intermetallic MoNi (Pmma) by SevenNet-0 (machine-learned potential) -> cell volume per atom 13.3 Å3/atom
intermetallic Pt<sub>2</sub>CuIn (I4/mmm) by r²SCAN -> lattice parameter a 4.067 Å, unit-cell edge length c 7.481 Å, theoretical density 15.26 g/cm³, ⟨d<sub>NN</sub>⟩ 2.763 Å, average bond length from Cu to its 12 closest atoms 2.800 Å
HfFeIr2Co2AlGa (Pm), 2 + 2 superlattice by HSE -> cell volume per atom 14.0 Å3/atom
hafnium ruthenium germanide (HfRuGe) (Pnma) by GGA-PBEsol -> DOS within ~0.4 eV of E<sub>F</sub> 0.460 states/eV per atom
CdI2-type HfSe<sub>2</sub> by rev-vdW-DF2 -> cell volume per atom 24.8 Å3/atom
hafnium zirconium boride (HfZrB) (P2/c), 2 + 2 superlattice by r²SCAN (remark: doubtful: the result may have an error that comes from the set-up or the analysis) -> average bond length from Zr to its 6 closest atoms 2.825 Å, average bond length from Hf to its 6 closest atoms 2.805 Å
intermetallic W<sub>4</sub>Co (I4/m) by PET-OMat-S (machine-learned potential) -> cell volume per atom 15.2 Å3/atom
potassium aluminum indium antimonide (K<sub>2</sub>AlInSb<sub>2</sub>) (P2<sub>1</sub>/m), 4 + 4 superlattice by HSE -> computed bandgap 0.65 eV
yttrium copper phosphide (YCu<sub>3</sub>P<sub>2</sub>) (P-3m1) by HSE -> DOS within ~0.4 eV of E<sub>F</sub> 0.048 states/eV per atom
Hf<sub>2</sub>Nb<sub>2</sub>C<sub>2</sub>SeS (P3m1), 2 + 2 superlattice by r²SCAN -> theoretical density 9.551 g/cm³, ⟨d<sub>NN</sub>⟩ 2.361 Å, lattice parameter a 3.383 Å, unit-cell edge length c 23.79 Å, average bond length from S to its 6 closest atoms 2.641 Å, average bond length from Se to its 6 closest atoms 2.740 Å
Sc<sub>4</sub>Mn<sub>2</sub>Fe<sub>2</sub>Si<sub>3</sub>Ge (Pm), 4 + 4 superlattice by r²SCAN -> magnetization M 0.97 μB per atom
strontium platinum boride (SrPt<sub>3</sub>B) (P4mm) by revTPSS (remark: doubtful: it includes the strain energy of another functional's geometry) -> E<sub>f</sub> -0.52 eV per atom
Pt<sub>2</sub>Pd<sub>2</sub>SiGe (P4/nmm), 2 + 2 superlattice by PET-OMat-S (machine-learned potential) -> Hill shear modulus 36.07 GPa, aggregate Young's modulus Y (VRH) 100.9 GPa, C11 194.7 GPa, C12 165.7 GPa, C13 120.0 GPa, C33 297.9 GPa
Mo2Ni3Pt3 (R-3m), 2 + 2 superlattice by r²SCAN -> DOS within ~0.4 eV of E<sub>F</sub> 1.239 states/eV per atom
AgNiIn2 (P-6m2) by SOGGA -> E<sub>f</sub> 0.04 eV per atom
HfZrRh<sub>2</sub>Pd<sub>2</sub>Ag<sub>2</sub> (Pmmm), 1 + 1 superlattice by r²SCAN -> theoretical density 11.62 g/cm³, ⟨d<sub>NN</sub>⟩ 2.741 Å, lattice parameter a 4.047 Å, cell length b 4.297 Å, unit-cell edge length c 7.429 Å, average bond length from Zr to its 12 closest atoms 2.853 Å
Ba<sub>2</sub>Pt<sub>2</sub>InSnGe<sub>4</sub> (P4mm), 1 + 1 superlattice by HISS -> DOS within ~0.4 eV of E<sub>F</sub> 0.271 states/eV per atom
MnIr2Co (P4/mmm) by LDA (remark: doubtful: it includes the strain energy of another functional's geometry) -> E<sub>f</sub> -0.08 eV per atom
SrPbH2O2ClBr (P3m1), 1 + 1 superlattice by SCAN -> E<sub>f</sub> -1.76 eV per atom
TaNbCSe<sub>2</sub>, ultrathin sheet by LDA (remark: doubtful) -> WF 5.28 eV
Ba<sub>2</sub>Mg<sub>2</sub>BiSbH<sub>2</sub> (P2<sub>1</sub>/m), 2 + 2 superlattice by HSE -> cell volume per atom 26.1 Å3/atom
intermetallic AuCuCoSn (Pmmm) by GGA-PBEsol -> cell volume per atom 14.6 Å3/atom
lanthanum gold zinc silicide (La<sub>2</sub>AuZnSi<sub>2</sub>) (P-6m2) by GGA-PBEsol -> cell volume per atom 22.4 Å3/atom
intermetallic Rh<sub>2</sub>Ag (P-3m1) by GGA-PBEsol -> E<sub>f</sub> 0.16 eV per atom
RuO2 (P42/mnm) by vdW-DF-cx (remark: doubtful: it includes the strain energy of another functional's geometry) -> E<sub>f</sub> -1.17 eV per atom [measured: formation enthalpy = -72.8 kcal/mol (298 K)]
rock-salt CdO by rev-vdW-DF2 -> R(589 nm) 22.35 %, refractive index at 589 nm 2.651, optical extinction coefficient at a wavelength of 589 nm 0.573, refractive index at 193 nm 1.720, optical extinction coefficient at a wavelength of 193 nm 1.484 [measured: refractive index = 2.49 (NaCl type, average over various wavelengths)]
SiSSe (C2/m) by GLLB-SC -> computed bandgap 3.93 eV
hafnium zirconium niobium nitride (HfZrNb<sub>4</sub>N<sub>2</sub>) (P4mm), 1 + 1 superlattice by r²SCAN+SOC (remark: doubtful: it includes the strain energy of another functional's geometry) -> E<sub>f</sub> -0.91 eV per atom
intermetallic CoCu<sub>3</sub> (I4/mmm) by AM05 -> DOS within ~0.4 eV of E<sub>F</sub> 1.075 states/eV per atom, near-E<sub>F</sub> spin polarization -69.54 %, largest on-site spin moment 1.394 Bohr magnetons
intermetallic MgCoPtIn (P4/mmm), 2 + 2 superlattice by GGA-PBEsol -> cell volume per atom 15.1 Å3/atom
Cs2AuCuTeSe (Cm), 1 + 1 superlattice by HSE -> computed bandgap 2.43 eV
intermetallic Zn<sub>3</sub>Co (I4/mmm) by HSE -> cell volume per atom 12.7 Å3/atom